First-principles data

| Formula | Space group | Case | Functional | Complexity factor Nv*K* at 300 K for electron doping of 10¹⁸ cm⁻³ | n-type power factor anisotropy at 300 K (best-axis peak over worst-axis value at the same doping) | Fermi surface complexity factor at a hole concentration of 10¹⁸ cm⁻³ and 300 K | Ratio of the maximum p-type power factor along the best axis to the worst-axis power factor at the same carrier concentration and 300 K |
|---|---|---|---|---|---|---|---|
| K₂CuSb | Cmcm | temperature: 300, doping: 18 | DFT-r2SCAN | 1.2 | 4.3 | 0.90 | 11.5 |